Relaxed structures from a DFT study of Cd on B's site at the As core of the 30° Shockley partial in BAs (F-43m)

They can include metastable forms and reference structures, such as a clean host or a free molecule. Learned potentials proposed many of the starting structures, and made any amorphous part.

The defect in the dipole's cell (As288B287Cd, charge +1), relaxed in r2SCAN:
576
Lattice="18.0959 -16.6167 0.8433 17.1672 16.6167 -0.6945 0 0 13.5337" pbc="T T T"
As 10.555 7.956 -0.27
As 22.32 7.936 -0.15
B 12.53 8.636 -0.17
B 24.261 8.634 -0.213
As 12.547 10.722 -0.151
B 14.613 3.103 -0.062
As 14.537 5.178 -0.114
As 20.403 5.178 -0.094
B 16.49 5.865 -0.093
B 22.34 5.874 -0.139
As 16.468 7.937 -0.108
B 18.421 8.62 -0.104
As 18.422 10.69 -0.082
B 14.523 11.397 -0.09
B 20.371 11.372 -0.102
As 20.389 13.438 -0.05
As 18.519 2.413 -0.017
B 20.451 3.109 -0.045
As 14.57 13.474 -0.022
B 16.543 14.165 0
As 16.672 -0.355 0.095
B 12.805 0.327 0.091
B 18.6 0.34 0.072
As 14.829 -3.125 0.206
B 22.658 -2.405 0.224
As 10.917 -0.42 0.154
B 10.953 -2.5 0.258
B 9.052 -5.305 0.404
As 9.054 -3.282 0.401
As 26.689 -3.011 0.418
As 7.091 -5.939 0.496
B 26.682 -5.122 0.466
B 5.157 -2.503 0.59
As 5.182 -0.419 0.706
B 28.708 -2.372 0.769
B 3.313 0.344 0.803
As 3.469 2.438 0.949
As 34.768 -0.357 0.963
B 32.852 0.352 1.014
B 5.429 3.115 1.006
As 5.582 5.198 1.142
As 28.854 -0.294 1.153
As 9.779 2.3 1.307
B 29.115 3.183 1.295
As 29.141 5.233 1.324
B 7.564 5.933 1.288
B 25.255 5.911 1.443
As 25.242 7.959 1.45
B 9.569 8.678 1.384
As 27.183 2.522 1.486
B 11.654 3.091 1.549
As 11.568 5.181 1.495
As 23.325 5.194 1.539
As 13.523 7.951 1.538
As 21.441 2.422 1.646
B 23.365 3.127 1.583
As 17.475 5.174 1.61
B 13.534 5.867 1.558
B 19.42 5.863 1.598
As 19.398 7.931 1.584
B 15.486 8.63 1.579
B 21.344 8.618 1.554
As 15.496 10.707 1.604
As 21.34 10.681 1.571
B 17.457 11.39 1.62
As 8.068 -0.544 1.736
B 21.537 0.35 1.73
As 15.59 2.41 1.666
B 17.53 3.102 1.663
As 17.496 13.466 1.682
B 19.453 14.156 1.671
B 17.738 -13.476 1.836
As 13.757 -0.366 1.815
As 19.606 -0.349 1.764
As 25.401 -0.293 1.751
B 9.91 0.289 1.805
B 15.686 0.338 1.778
As 15.785 -14.174 1.852
As 17.795 -11.403 1.903
B 19.756 -10.713 1.917
As 19.78 -8.636 1.947
B 15.869 -7.948 1.947
As 15.856 -5.879 1.938
B 17.802 -5.187 1.926
As 17.758 -3.115 1.878
B 13.845 -2.438 1.895
B 19.702 -2.421 1.873
B 13.916 -10.702 1.958
As 13.924 -8.639 1.979
B 21.743 -7.946 1.988
As 21.739 -5.868 1.972
B 11.951 -5.22 1.997
B 23.7 -5.166 2.033
As 11.92 -3.153 1.958
As 23.669 -3.087 1.964
B 25.622 -2.356 2.021
As 25.679 -8.608 2.105
B 10.026 -7.983 2.079
As 10.017 -5.932 2.087
B 8.065 -2.558 2.079
As 27.681 -5.841 2.201
B 6.118 -5.257 2.211
As 6.123 -3.204 2.244
B 27.168 0.57 2.174
B 29.668 -5.186 2.372
As 29.708 -3.107 2.446
B 6.228 0.25 2.365
B 31.71 -2.439 2.52
As 2.375 -0.364 2.493
B 0.456 0.348 2.544
As 31.902 -0.354 2.691
As 6.216 2.276 2.658
B 30.024 0.349 2.776
As 30.08 2.452 2.928
As 8.589 5.404 3.015
B 28.171 5.92 3.036
B 26.211 3.284 3.139
As 26.21 5.289 3.131
B 10.581 5.927 3.147
As 10.589 8.002 3.115
B 22.347 5.872 3.243
As 22.323 7.935 3.233
B 24.269 8.625 3.17
B 12.549 8.669 3.216
As 12.557 10.744 3.236
As 12.635 2.396 3.323
As 24.33 2.458 3.277
Cd 8.47 2.957 3.28
B 14.584 3.098 3.335
B 20.458 3.107 3.337
As 14.527 5.174 3.271
As 20.407 5.177 3.288
B 16.484 5.862 3.292
As 16.466 7.936 3.276
B 18.421 8.622 3.279
As 18.427 10.694 3.301
B 14.527 11.41 3.298
B 20.379 11.379 3.282
As 20.41 13.449 3.336
B 18.621 0.341 3.45
B 24.365 0.368 3.391
As 18.524 2.413 3.365
As 14.568 13.482 3.37
B 16.538 14.169 3.391
As 18.687 -14.177 3.52
B 20.657 -13.481 3.537
As 16.689 -0.353 3.474
As 22.481 -0.335 3.459
B 12.751 0.325 3.495
B 14.845 -13.466 3.571
As 14.881 -11.397 3.629
As 20.727 -11.405 3.609
B 16.83 -10.709 3.607
As 16.845 -8.637 3.634
B 18.799 -7.948 3.636
As 18.788 -5.875 3.626
B 14.874 -5.194 3.631
B 20.741 -5.184 3.646
As 14.834 -3.125 3.587
As 20.698 -3.112 3.59
B 16.769 -2.426 3.559
B 22.644 -2.405 3.612
As 10.819 -0.4 3.576
B 22.701 -10.72 3.668
As 11.007 -8.652 3.746
As 22.731 -8.635 3.694
B 12.949 -7.957 3.683
As 12.936 -5.895 3.676
B 10.933 -2.466 3.652
B 24.702 -7.939 3.792
As 24.712 -5.844 3.759
B 9.029 -5.237 3.791
As 9.014 -3.167 3.79
As 26.704 -3.027 3.796
As 7.09 -5.934 3.88
B 26.69 -5.133 3.85
B 5.197 -2.498 3.992
B 27.229 0.565 3.999
B 28.737 -2.391 4.132
As 5.319 -0.42 4.099
B 3.395 0.335 4.184
As 34.745 -0.355 4.375
As 28.987 -0.318 4.416
B 32.822 0.351 4.428
As 3.501 2.426 4.402
B 5.478 3.087 4.439
As 5.596 5.184 4.513
B 29.134 3.191 4.645
As 27.215 2.513 4.718
As 29.147 5.237 4.697
B 7.573 5.912 4.705
B 9.569 8.674 4.776
As 11.564 5.164 4.885
As 23.322 5.195 4.931
B 13.53 5.862 4.944
B 25.253 5.913 4.855
As 13.522 7.947 4.921
As 25.241 7.96 4.852
B 21.343 8.616 4.937
As 25.527 -0.279 5.011
As 21.436 2.422 5.038
B 11.693 3.069 5.03
B 17.532 3.102 5.044
B 23.359 3.129 4.974
As 17.475 5.174 4.992
B 19.421 5.863 4.98
As 19.397 7.931 4.966
B 15.486 8.627 4.964
As 15.498 10.704 4.986
As 21.339 10.678 4.957
B 17.46 11.389 5.003
B 15.698 0.337 5.149
B 21.518 0.349 5.139
As 15.593 2.411 5.051
As 17.501 13.464 5.063
B 19.458 14.156 5.052
As 15.779 -14.174 5.245
B 17.735 -13.475 5.231
As 13.775 -0.367 5.182
As 19.595 -0.349 5.167
As 9.835 2.227 5.154
As 17.794 -11.402 5.29
B 13.92 -10.698 5.338
B 19.756 -10.712 5.305
As 19.781 -8.635 5.332
B 15.87 -7.947 5.331
As 15.855 -5.879 5.323
B 17.801 -5.187 5.31
As 11.925 -3.154 5.337
As 17.756 -3.116 5.263
As 23.682 -3.076 5.343
B 13.849 -2.44 5.274
B 19.698 -2.422 5.26
As 13.925 -8.637 5.362
B 21.746 -7.945 5.373
As 21.743 -5.864 5.356
B 11.953 -5.22 5.374
B 23.707 -5.159 5.418
B 25.648 -2.343 5.385
B 9.883 0.216 5.356
As 25.682 -8.621 5.539
B 10.026 -7.984 5.451
As 10.019 -5.935 5.45
As 27.678 -5.843 5.594
B 6.116 -5.266 5.601
B 8.05 -2.568 5.555
As 6.12 -3.219 5.651
B 29.661 -5.182 5.763
As 29.695 -3.098 5.844
B 6.245 0.327 5.834
B 31.69 -2.432 5.913
As 8.053 -0.566 5.933
As 2.402 -0.366 5.859
B 0.485 0.349 5.914
As 31.804 -0.341 6.107
As 6.541 2.389 6.138
B 29.853 0.382 6.198
As 30.029 2.464 6.318
As 8.589 5.133 6.433
B 28.176 5.907 6.417
B 26.272 3.115 6.51
As 26.244 5.199 6.508
B 10.56 5.854 6.539
As 10.557 7.953 6.499
B 8.614 3.012 6.561
B 22.34 5.873 6.628
As 22.32 7.935 6.617
B 12.531 8.636 6.597
B 24.261 8.632 6.555
As 12.547 10.721 6.617
B 24.515 0.38 6.739
As 12.702 2.4 6.733
As 24.352 2.44 6.652
B 14.626 3.102 6.743
B 20.451 3.109 6.722
As 14.538 5.177 6.658
As 20.402 5.178 6.672
B 16.49 5.866 6.677
As 16.469 7.939 6.66
B 18.423 8.623 6.664
As 18.426 10.695 6.686
B 14.523 11.397 6.677
B 20.378 11.379 6.666
As 14.57 13.473 6.746
As 20.402 13.451 6.721
As 22.562 -0.335 6.819
B 18.601 0.34 6.839
As 18.519 2.413 6.751
B 16.542 14.165 6.768
As 18.687 -14.177 6.91
B 20.645 -13.481 6.936
B 16.764 -2.427 6.944
As 16.673 -0.355 6.863
B 12.826 0.319 6.874
B 14.821 -13.473 6.96
As 14.872 -11.401 7.014
As 20.731 -11.406 6.993
B 16.825 -10.711 6.992
B 22.713 -10.73 7.047
As 16.844 -8.638 7.017
B 18.799 -7.948 7.02
As 18.79 -5.874 7.009
B 14.87 -5.195 7.016
B 20.745 -5.182 7.029
As 14.829 -3.125 6.973
As 20.706 -3.107 6.971
B 22.658 -2.405 6.992
As 10.95 -0.45 6.981
As 11.001 -8.653 7.129
As 22.734 -8.638 7.078
B 12.945 -7.959 7.066
As 12.931 -5.897 7.061
B 10.964 -2.511 7.059
B 24.699 -7.923 7.191
As 24.708 -5.835 7.151
B 9.055 -5.31 7.173
B 26.683 -5.124 7.239
As 9.06 -3.291 7.173
As 26.689 -3.013 7.187
As 7.093 -5.943 7.265
B 5.176 -2.478 7.37
B 28.708 -2.373 7.537
As 5.229 -0.373 7.495
B 3.341 0.349 7.584
As 34.766 -0.358 7.734
B 32.85 0.352 7.783
As 3.539 2.433 7.764
B 5.554 3.106 7.827
As 28.852 -0.296 7.92
As 5.598 5.187 7.91
B 29.112 3.183 8.061
As 29.14 5.232 8.09
B 7.586 5.852 8.076
B 25.256 5.909 8.21
As 25.243 7.956 8.217
B 9.567 8.662 8.155
As 9.657 2.361 8.324
As 27.181 2.521 8.252
B 23.366 3.126 8.348
As 11.571 5.169 8.267
As 23.326 5.193 8.305
B 13.535 5.864 8.328
As 13.519 7.944 8.305
B 15.484 8.628 8.347
B 21.346 8.618 8.321
As 21.342 10.68 8.339
As 15.608 2.41 8.448
As 21.443 2.422 8.412
B 11.625 3.088 8.352
B 17.542 3.103 8.438
As 17.478 5.174 8.378
B 19.423 5.864 8.365
As 19.399 7.932 8.351
As 15.494 10.705 8.371
B 17.457 11.39 8.387
As 17.496 13.465 8.448
B 19.453 14.159 8.437
As 8.097 -0.572 8.517
As 19.608 -0.349 8.531
As 25.399 -0.293 8.518
B 21.538 0.35 8.497
As 15.781 -14.174 8.623
B 17.732 -13.475 8.612
As 17.759 -3.115 8.644
B 19.702 -2.421 8.64
As 13.77 -0.37 8.592
B 9.914 0.297 8.602
B 15.697 0.336 8.553
As 17.795 -11.402 8.672
B 13.915 -10.702 8.724
B 19.758 -10.712 8.687
As 13.923 -8.64 8.745
As 19.78 -8.636 8.715
B 15.868 -7.948 8.714
As 15.856 -5.88 8.705
As 21.74 -5.869 8.74
B 17.801 -5.187 8.692
As 11.93 -3.171 8.74
As 23.668 -3.086 8.734
B 13.85 -2.443 8.668
B 10.026 -7.986 8.847
B 21.744 -7.95 8.756
B 11.956 -5.23 8.771
B 23.699 -5.162 8.806
B 25.621 -2.355 8.789
As 25.695 -8.658 8.901
As 10.02 -5.938 8.857
B 8.072 -2.578 8.852
B 27.167 0.57 8.94
As 27.678 -5.853 8.972
B 6.119 -5.26 8.978
As 6.129 -3.206 9.014
B 29.664 -5.194 9.14
As 29.705 -3.113 9.214
B 6.343 0.313 9.168
B 31.706 -2.442 9.287
As 2.38 -0.363 9.258
B 0.46 0.347 9.309
As 31.897 -0.357 9.457
B 30.021 0.348 9.542
As 6.553 2.383 9.523
As 30.074 2.452 9.694
As 8.579 5.138 9.822
B 28.171 5.918 9.804
B 8.578 3.026 9.888
B 26.211 3.284 9.906
As 26.21 5.288 9.899
B 10.556 5.852 9.921
As 10.554 7.952 9.883
B 24.269 8.622 9.936
As 24.33 2.458 10.045
As 14.531 5.175 10.04
B 22.348 5.872 10.01
As 16.467 7.937 10.043
As 22.324 7.934 9.999
B 12.528 8.636 9.982
B 18.422 8.623 10.046
As 12.543 10.723 10.003
B 20.382 11.381 10.047
As 12.634 2.398 10.087
As 18.536 2.413 10.133
B 14.589 3.099 10.106
B 20.465 3.107 10.105
As 20.41 5.176 10.055
B 16.487 5.863 10.06
As 18.427 10.695 10.067
B 14.518 11.397 10.064
As 14.561 13.474 10.135
As 20.413 13.454 10.099
As 16.696 -0.356 10.244
As 22.48 -0.333 10.226
B 18.626 0.341 10.219
B 24.364 0.369 10.158
B 16.533 14.164 10.155
As 18.693 -14.178 10.285
B 14.836 -13.466 10.337
B 20.671 -13.48 10.305
B 16.773 -2.428 10.328
As 10.815 -0.405 10.342
B 12.749 0.326 10.265
As 14.879 -11.397 10.395
As 20.732 -11.405 10.376
B 16.827 -10.707 10.373
B 22.712 -10.726 10.436
As 16.844 -8.636 10.4
B 18.797 -7.946 10.402
As 12.94 -5.904 10.446
As 18.787 -5.874 10.392
B 14.876 -5.198 10.4
B 20.74 -5.183 10.412
As 14.839 -3.128 10.357
As 20.698 -3.111 10.356
B 10.933 -2.473 10.423
B 22.642 -2.401 10.378
As 11.008 -8.654 10.514
As 22.734 -8.64 10.461
B 12.95 -7.962 10.452
As 24.713 -5.85 10.525
B 24.707 -7.95 10.559
As 7.091 -5.939 10.647
B 9.03 -5.244 10.561
B 26.689 -5.136 10.616
As 9.016 -3.177 10.563
As 26.703 -3.03 10.563
B 5.202 -2.484 10.749
B 27.228 0.565 10.766
B 28.735 -2.392 10.899
As 5.335 -0.396 10.855
B 3.404 0.338 10.939
As 34.739 -0.358 11.136
As 3.545 2.426 11.137
As 28.985 -0.32 11.183
B 32.818 0.35 11.191
B 5.55 3.1 11.207
As 5.597 5.187 11.295
B 29.132 3.191 11.412
As 27.214 2.513 11.486
As 29.147 5.236 11.464
B 7.582 5.857 11.466
B 9.565 8.665 11.54
As 9.621 2.353 11.648
As 11.562 5.165 11.649
B 25.254 5.912 11.622
As 25.242 7.96 11.619
B 11.603 3.08 11.729
B 23.361 3.129 11.742
As 23.323 5.195 11.699
B 13.53 5.86 11.711
B 19.423 5.863 11.746
As 13.518 7.941 11.688
As 19.398 7.93 11.733
B 15.483 8.625 11.73
B 21.344 8.615 11.703
As 21.338 10.676 11.723
As 25.527 -0.278 11.777
As 15.605 2.41 11.808
As 21.439 2.422 11.807
B 17.539 3.103 11.807
As 17.479 5.174 11.758
As 15.495 10.701 11.752
B 17.457 11.387 11.768
As 17.497 13.461 11.826
B 19.453 14.154 11.813
As 13.775 -0.366 11.946
As 19.598 -0.35 11.935
B 15.699 0.337 11.915
B 21.519 0.35 11.907
As 15.771 -14.174 12.005
B 17.723 -13.474 11.985
As 17.758 -3.117 12.032
B 13.85 -2.441 12.04
B 19.7 -2.422 12.028
B 9.799 0.291 12.029
As 17.791 -11.401 12.053
B 13.919 -10.7 12.105
B 19.754 -10.707 12.066
As 13.926 -8.64 12.13
As 19.778 -8.632 12.095
B 15.87 -7.948 12.099
B 21.743 -7.943 12.136
As 15.856 -5.88 12.091
As 21.742 -5.862 12.12
B 11.955 -5.227 12.139
B 17.801 -5.187 12.078
As 11.928 -3.161 12.098
As 23.681 -3.073 12.106
B 25.647 -2.342 12.15
B 10.027 -7.986 12.22
As 10.02 -5.937 12.219
B 23.705 -5.154 12.176
As 25.693 -8.654 12.284
B 8.042 -2.567 12.318
As 27.675 -5.849 12.358
B 6.114 -5.268 12.363
As 6.113 -3.222 12.409
B 29.658 -5.187 12.529
As 29.693 -3.102 12.609
As 2.393 -0.368 12.613
B 6.215 0.321 12.609
B 31.688 -2.435 12.679
As 8.026 -0.561 12.687
B 0.479 0.348 12.668
As 31.804 -0.342 12.872
As 6.506 2.387 12.918
B 29.853 0.382 12.964
As 30.029 2.464 13.085
B 8.566 3.031 13.231
As 8.572 5.149 13.209
B 28.177 5.907 13.185
B 26.272 3.116 13.278
As 26.245 5.199 13.275
B 10.553 5.855 13.303
As 12.68 2.405 13.444
As 24.353 2.441 13.42
B 24.516 0.38 13.506
As 18.679 -14.176 13.649
As 22.563 -0.335 13.587
B 14.82 -13.474 13.725
B 20.631 -13.476 13.657
As 20.706 -3.107 13.738
B 16.764 -2.427 13.71
As 14.873 -11.402 13.78
As 20.725 -11.402 13.751
B 16.825 -10.711 13.758
B 22.705 -10.719 13.816
As 16.844 -8.638 13.784
As 22.73 -8.631 13.84
B 12.946 -7.96 13.834
B 18.798 -7.947 13.786
As 12.931 -5.896 13.827
As 18.79 -5.874 13.776
B 14.87 -5.195 13.782
B 20.745 -5.181 13.795
As 11.001 -8.653 13.897
B 24.697 -7.917 13.927
As 24.706 -5.831 13.899
